According to PBEsol ΔSCF on r2SCAN+rVV10 geometries, a P atom (bonded to 3 H, and to Ga of the surface) of intact adsorbed PH3 on pristine In₀.₅Ga₀.₅As (110) facet (coverage 0.69 × 10¹⁴ cm⁻²) (remark: its lab check passed, but had no case like this; the alloy is an ordered stand-in) has a core-level P 2p3/2 binding energy (from the vacuum level of the adsorbate-free surface, calibrated to one measured line) of 136.08 eV.
According to PBEsol ΔSCF on r2SCAN+rVV10 geometries, a P atom (bonded to 3 O and C) of intact adsorbed BuPO3H2 on clean Ru(0001) (coverage 0.63 × 10¹⁴ cm⁻²) (remark: its lab check passed, but had no case like this) has a core-level P 2p3/2 binding energy (from the Fermi level, calibrated to one measured line) of 133.53 eV.